Computed values

Formula & Functional & Remark & Result \\
\hline
Au on InAs (110) & DFT (r2SCAN) & - & interfacial energy per unit area (γ_int) 0.50 J/m² \\
Na(110) on TaN-ended Ta2N(−12−11) (ε-Fe2N structure) & r2SCAN+rVV10 & - & work of separation (WoS) 1.12 J/m²; Wad (capped at 2γ_metal) 0.53 J/m²; wetting angle 0 °; interfacial spacing d 2.62 Å \\
Ni (001) on Y2SiO5 (−111) & r2SCAN+rVV10 & - & interfacial spacing d 1.71 Å \\
Cmcm FeAl6(001) on R-3m NaN3(11-20) & r2SCAN+rVV10 with HSE06 band edges & this method failed a lab check: a barrier's change between two metals on one substrate & n-type Schottky barrier 1.93 eV; p-type Schottky barrier 3.31 eV \\
CrB-type NiB (110)/rhombohedral KHoS2 (10-14) contact & r2SCAN+rVV10 with HSE06 band edges & this method failed a lab check: a barrier's change between two metals on one substrate; 4f levels left out & n-type Schottky barrier 1.27 eV; p-type Schottky barrier 1.91 eV \\
NbC on In2AsP (110) & r2SCAN with HSE06 band edges & this method failed a lab check: a barrier's change between two contacts on one III–V crystal; this method failed a lab check: a barrier's change between two nitrides or other such compounds on Si or Ge & n-type Schottky barrier -0.41 eV; p-type Schottky barrier 1.16 eV \\
amorphous Mg0.8Nb0.2O1.11N0.12 on GaN & DFT (r2SCAN) & a learned potential made the glass & mass density of the insulator 3.560 g/cm³; insulator's high-frequency relative permittivity ε∞ 3.523 \\
single-layer PtSe2 on a Hf (0001) electrode & r2SCAN+rVV10 & - & unrelaxed work of separation W_sep 2.460 J/m²; height of the monolayer above the substrate surface 2.241 Å; work function Φ of the contact 4.551 eV; sheet-induced vacuum level shift 0.403 eV \\
K2NiF4-type Ba2ZrS4 (001) with a hexagonal AgCoO2 (0001) overlayer & r2SCAN+rVV10 & - & work of interfacial separation 1.49 J/m²; shortest interfacial contact distance 2.37 Å; interface dipole 1.37 eV \\
NiAl (110) on β-silicon nitride-type Si3N4 (10−10) & r2SCAN+rVV10 & this method failed its lab check & work of separation (WoS) 1.82 J/m²; Wad (capped at 2γ_metal) 1.82 J/m²; wetting angle 95 ° \\
P4/mcc NbTe4(100) on P4/mcc TaTe4(100) & r2SCAN+rVV10 & - & work of interfacial separation 0.54 J/m²; shortest interfacial contact distance 2.96 Å; CPD -0.03 eV \\
bilayer with GaS on top of WSe2 & r2SCAN+rVV10 & - & interlayer binding energy per unit area 14.91 meV Å⁻²; vdW gap width 3.516 Å; interface dipole -0.02 eV \\